Computed values

With r²SCAN, we obtain for polar orthorhombic HfO2 (space group Pca2_1) with 3.12% of the cations replaced by Sc and 1.56% of the anions replaced by H (stress-free, one quasi-random Hf31ScO63H cell, uniform polarization reversal with oxygen crossing the cation planes, through Pbcm) (remark: the same calculation in r2SCAN+rVV10 missed its lab check; real films switch at far lower fields) a forward-switching intrinsic E_c, from the steepest gradient of the energy–polarization path of 17.9 MV/cm and a homogeneous-switching coercive field from the path's steepest slope, backward of 18.0 MV/cm.
Calculations on the band of the antisymmetric N-C stretch of CH3 bonded to N (mixed with the rock of CH3 bonded to N; one mode per cell) at the reacting site after the step SiMe3(NMe2) → SiMe3* + NMe2* on dehydroxylated α-quartz SiO2(0001) with a siloxane-bridge termination (1.4 nm² cell) with PBEsol (remark: not checked against measurements; the product may have lower forms) yield an IR band intensity per simulation cell (electric field along the surface normal) of 0.1 km/mol.
Calculations on an yttrium-for-hafnium substitution paired with a titanium-for-hafnium substitution (YHf–TiHf) in hafnon (HfSiO4) (charge 0, spin 1/2, about C1 symmetry, nucleus: Y with 8 O at 2.20 to 2.43 Å, part of the defect, 2.33 Å from the atom with the most spin) with DD-PBE0 on HSE06 geometries yield an atomic spin population (Voronoi partitioning) of 0.000 electrons.
Calculations on a polar o-phase (Pca21) Hf0.5Zr0.5O2 (101) film with 8 layers of metal ions and vacuum on both sides (polar axis c, Hf and Zr in alternate planes, with 3 × (O replaced by 2 F) on each face per 37 Å² cell) with r2SCAN+rVV10 (remark: not checked against measurements; includes the effect of the field from its faces' net charge; it may have no barrier to the lower form; only metastable) yield an excess stress per surface in the direction of the 5.04 Å cell edge (positive values tensile) of 0.64 N/m, a half the slab's total excess 2D stress perpendicular to the 5.04 Å lattice vector (tensile positive) of 0.12 N/m and a magnitude of the excess stress σ_xy per face (x along the 5.04 Å cell edge) of 1.58 N/m.
Calculations on a molybdenum-for-indium substitution paired with a magnesium-for-indium substitution (MoIn–MgIn) in bixbyite In2O3 in Ia-3 (charge +2, on the In site with 6 O at 2.18 Å and the In site with 6 O at 2.13 to 2.23 Å) with r²SCAN yield an atoms-in-molecules (AIM) charge of one indium atom 2.9 Å from the defect's center of 1.93 e, an atoms-in-molecules (AIM) charge of one oxygen atom 3.0 Å from the defect's center of -1.16 e, a 2-atom average QTAIM charge for the lower-valued of 2 kinds of O site 3.5 Å from the defect centre of -1.33 e, a partial charge q from Bader analysis of one O atom 3.5 Å away from the defect center, the higher in signed value of 2 types there of -1.16 e, an atoms-in-molecules (AIM) charge of one indium atom 3.6 Å from the defect's center of 1.93 e and an atoms-in-molecules (AIM) charge of one indium atom 4.0 Å from the defect's center of 1.93 e.
Calculations on an O atom (bonded to 3 In and 1 Zn; 3.08 Å from the defect) at an O vacancy holding one H (charge -1; as H on metal; the missing O was bonded to 3 In; nearest metals In at 1.8 Å, In at 2.1 Å, In at 2.7 Å, In at 3.5 Å and In at 3.6 Å) in non-crystalline In-Zn oxide of metal composition In:Zn = 2:1 with r²SCAN (remark: such values missed their lab check; a learned potential made the glass; it may ionize in a larger cell; metals trap two of the electrons, and in HSE06 such forms are almost never as stable as charge +1) yield a nuclear quadrupole coupling constant C_Q of ¹⁷O of -2.00 MHz and an electric field gradient asymmetry parameter of 0.82.
With HSE06 on r2SCAN geometries, we obtain for an O atom (bonded to 2 In and 2 Zn; 3.51 Å from the defect) at an O vacancy (charge 0; the missing O was bonded to 4 In; nearest metals In at 1.4 Å, In at 2.0 Å, In at 2.4 Å, In at 2.5 Å and Zn at 3.3 Å) in non-crystalline In-Zn oxide of metal composition In:Zn = 1:1 (remark: such values missed their lab check; a learned potential made the glass) a nuclear quadrupole coupling constant C_Q of ¹⁷O of 2.15 MHz.
Calculations on the reaction OH* + H2O2 → OOH* + H2O (surface group's replacement) on hydroxylated monoclinic HfO2(-111), with 2.3 terminal OH and 2.3 bridging OH per nm² (1.31 nm² cell) with r2SCAN+rVV10 (remark: includes a rearrangement of the surface; the reference surface relaxed to a lower form; the surface rearranged as it relaxed) yield a zero-point energy correction to the adsorption energy before reaction of 0.06 eV.
Calculations on R-3c α-Ga2O3 with 1.56% Ce_Ga (Ce concentration 6.5×10²⁰ cm⁻³) (periodic array of neutral dopants, at the undoped r2SCAN lattice, no spin-orbit coupling) with TASK on r2SCAN geometries (remark: not checked against measurements; one dopant per cell can't show mixed charge states; dopant states pin the Fermi level, so the carrier count is an estimate) yield a n/N_D of 0.17.
With r²SCAN, we obtain for an O atom (bonded to 3 In and 1 Ga; 3.87 Å from the defect) at an O vacancy (charge +2; the missing O was bonded to 2 In, 1 Ga and 1 Zn; nearest metals In at 2.0 Å, Ga at 2.1 Å, In at 2.6 Å, Zn at 2.8 Å and Zn at 3.2 Å) in a-In–Ga–Zn–O with cation ratio In:Ga:Zn = 3:1:2 (remark: not checked against measurements; a learned potential made the glass; includes a lasting rearrangement of the glass; without the cell's charged background, about 0.2 eV higher per unit of positive charge; with the core hole its sign may differ) an initial-state O 1s core-level binding energy shift relative to the O average in the defect-free film of -0.01 eV and an O 1s binding energy shift in the initial-state approximation, relative to the same atom without the defect of 0.38 eV.
With PBEsol, we obtain for Sn/1T-SnS2 monolayer (single adatom) (remark: the same calculation in r2SCAN+rVV10 missed its lab check on metal adatoms) an adatom adsorption energy E_ads (gas-phase atom as zero, negative if bound) of -2.927 eV.
Calculations on an O atom (bonded to 2 In, 1 Ga and 1 Zn; 2.95 Å from the defect) at an O vacancy holding one H (charge -1; as H on metal; the missing O was bonded to 1 In, 1 Ga and 2 Zn; nearest metals In at 1.7 Å, Zn at 2.1 Å, Zn at 2.2 Å, Ga at 2.6 Å and Ga at 3.5 Å) in a-In–Ga–Zn–O with cation ratio In:Ga:Zn = 1:1:2 with HSE06 on r2SCAN geometries (remark: such values missed their lab check; a learned potential made the glass; metals trap two of the electrons, and in HSE06 such forms are almost never as stable as charge +1) yield a nuclear quadrupole coupling constant C_Q of ¹⁷O of -4.21 MHz.
Calculations on BH(CH3)2 + AlH3 → BH2CH3 + AlH2(CH3) (gas-phase ligand exchange) with collision-limit rate theory on CCSD(T)//ωB97X-D3(BJ) (remark: not checked against measurements; no saddle was found, and the real rate may be far lower; the pair may be trapped as a complex) yield an upper limit to log₁₀ k at 100 °C (high-pressure limit, k in cm³ molecule⁻¹ s⁻¹) of -9.7, an upper limit to log₁₀ k at 200 °C (high-pressure limit, k in cm³ molecule⁻¹ s⁻¹) of -9.5, an upper limit to log₁₀ k at 300 °C (high-pressure limit, k in cm³ molecule⁻¹ s⁻¹) of -9.4 and an upper limit to log₁₀ k at 400 °C (high-pressure limit, k in cm³ molecule⁻¹ s⁻¹) of -9.3.
With TASK on r2SCAN geometries, we obtain for c-Si (Fd-3m) at a substitutional Be doping level of 3.9×10²⁰ cm⁻³ (atomic fraction 0.781%) (periodic array of neutral dopants, at the undoped r2SCAN lattice, no spin-orbit coupling) (remark: not checked against measurements; the mass is rough, as the band is strongly mixed) a doped-to-undoped band velocity ratio at the Fermi surface, corrected for supercell band folding of 0.91.
With rev-vdW-DF2//r2SCAN+rVV10, we obtain for the etch step H(g) → H (on the site's neighbour Si), with the surface's Si-Si parted (the first reaction of H• near the Sn-Si back bond of (*Si)2(*SiH)SnH; Sn in place of the reacting Si atom) on (2×1) Si(100) with one hydrogen atom chemisorbed on each atom of the surface dimers (1.18 nm² cell) (remark: not checked against measurements) a ΔE (separated reactants → product) of -1.10 eV.
Calculations on the aqueous cleavage of the Si-O bond of Si(OH)2-O in the ring Si(OH)2O(SiH2O)3 (a cluster model of SiO2) by F⁻ with NH4⁺ (3 further explicit waters, etchant at 1 mol/L, its parts already together, associative path) with PBE0-D3(BJ)/SMD//B3LYP-D4 (remark: this method missed its lab check; the change with temperature is unreliable) yield a base-10 logarithm of the per-bond Eyring rate in s⁻¹ at 80 °C and a pre-associated etchant concentration of 1 mol L⁻¹ of 2.1.